With optB88-vdW, we obtain for the (11-20) intermetallic CaCu₃ surface (R-3m) (6.2 Å film) (remark: doubtful) a density of states N(E) averaged over approximately EF ± 0.2 eV of 0.377 states/eV per atom.
With HSE, we obtain for the (100) facet of tantalum iron silicide TaFeSi (Pnma) (9.2 Å film) a total magnetic moment per atom of 0.82 μB/atom.
With GGA-PBEsol, we obtain for gold substituting for aluminum in L12 AlNi₃ (1 in 8) a density of states N(E) averaged over approximately EF ± 0.4 eV of 1.072 states/eV per atom, an electron spin polarization in an energy window around EF of -26.51 % and a highest spin magnetic moment among all atomic sites of 0.284 μB.
Calculations on a sheet of zirconium tin selenide ZrSn₂Se₆ (P-31m) (2 layers) with r2SCAN+D3(BJ) yield a calculated min. direct gap of 0.789 eV.
With r²SCAN, we obtain for molybdenum substituting for chromium (4-fold site) in magnesium chromium selenide MgCr₅Se₈ (I-4m2) (1 in 10) (remark: doubtful: the cells may differ in a second way, such as a distortion that only some of them made, so their differences needn't come from the stated change) a density of states N(E) averaged over approximately EF ± 0.4 eV of 0.242 states/eV per atom.
With LDA, we obtain for Tl₂SeCl₂Br₄ (I4/m) a calculated min. direct gap of 1.874 eV.
Calculations on the tantalum nickel silicide TaNiSi (Pnma) with GGA-PBEsol yield an incompressibility of 237 GPa.
With r²SCAN, we obtain for the (100) surface of In4AlPSb4 (Imm2) (8.9 Å film) a calculated band-gap energy of 1.17 eV.
With SevenNet-l3i5 (machine-learned potential), we obtain for IrP2 (P21/c) a formation enthalpy of -0.74 eV per atom.
With vdW-DF-cx, we obtain for ordered Cs₀.₈₇₅Na₀.₁₂₅Te (Cm) (remark: doubtful: it includes the strain energy of another functional's geometry) a ΔH_mix relative to NaTe (Pbam) and CsTe (Pbam) of 21.10 meV/atom.
Calculations on a neutral boron antisite on the gallium site in GaB₂NAs₂ (P3m1) (54-atom cell, from the pure elements) with PET-OMAD-S (machine-learned potential) yield a formation enthalpy of 1.52 eV.
With optB88-vdW, we obtain for the (100) facet of barium arsenide Ba₂As (I4/mmm) (12.3 Å film) a workfunction of 2.56 eV.
With vdW-DF-cx, we obtain for Zr2AgAl (P4/mmm) a density of states N(E) averaged over approximately EF ± 0.4 eV of 0.780 states/eV per atom.
With rSCAN, we obtain for Al substituting for B in Pt3B (P6322) (1 in 6) a density of states N(E) averaged over approximately EF ± 0.4 eV of 0.464 states/eV per atom.
Calculations on the (010) surface of NbVC (C2/m) (9.0 Å film) with r2SCAN+D3(BJ)-ATM yield a density of states N(E) averaged over approximately EF ± 0.2 eV of 0.589 states/eV per atom.
With r2SCAN+SOC, we obtain for the (11-20) facet of tungsten molybdenum aluminum nitride WMoAl₂N₄ (P3m1) (6.0 Å film) (remark: doubtful: it includes the strain energy of another functional's geometry) a γ_surf of 1.68 J m-2.
With mBEEF, we obtain for the magnesium nickel rhodium phosphide Mg₅NiRh₅P (P1) (far pair) a density of states N(E) averaged over approximately EF ± 0.4 eV of 0.294 states/eV per atom.
With r²SCAN, we obtain for intermetallic Pt₃Ni (I4/mmm) a total magnetic moment per atom of 0.50 μB/atom.
With HSE, we obtain for strontium substituting for barium (8-fold site) in barium calcium palladium oxide Ba₂CaPd₃O₆ (Fmmm) (12.5% Sr) a lattice constant a of 8.745 Å, a b-axis length of 11.43 Å, a lattice parameter c of 14.97 Å, a mean distance between the dopant and its 8 nearest neighbours of 2.735 Å and a relative change in volume per atom of -1.073 %.
With r²SCAN, we obtain for the (10-10) surface of Cu2FeAlO4 (P-3m1) (4.9 Å film) a mean nearest-neighbour (NN) spacing of 1.835 Å, a slab thickness d between the centres of the outermost atoms of 4.333 Å and a minimum interatomic distance of 1.806 Å.
With r²SCAN, we obtain for the (010) surface of ZrVS4 (Pc) (6.0 Å film) an ionization potential (IP) of 6.30 eV.
With LDA, we obtain for a sheet of intermetallic TiBi (P4/nmm) (2 layers) a density of states N(E) averaged over approximately EF ± 0.2 eV of 0.827 states/eV per atom.
Calculations on tantalum substituting for titanium in intermetallic Ti₂Ni₂Ag (P4/mbm) (1 in 12) with r²SCAN yield an energy of substitution of 0.65 eV.
With r²SCAN, we obtain for bromine substituting for tellurium (next to 1 Be and 3 Hg) in beryllium mercury telluride BeHg₃Te₄ (Amm2) (1 in 16) an energy of substitution of -0.17 eV.